- C11b WSi2 with Cu substituted on Si sites at the (114)[1-10] symmetric tilt grain boundary, one solute atom per 0.82 nm²: RPBE (remark: not checked against measurements) energy of the solute at its most stable segregation site minus that on a substitutional site in bulk WSi2 -0.75 eV